First-principles data

G₀W₀@HSE06 with spin-orbit coupling predicts that PbY2Te (I41/amd, #141) has a signed inversion gap at the G0W0 level (negative when bands are inverted) of 0.35 eV and a G0W0 class margin of 0.35 eV.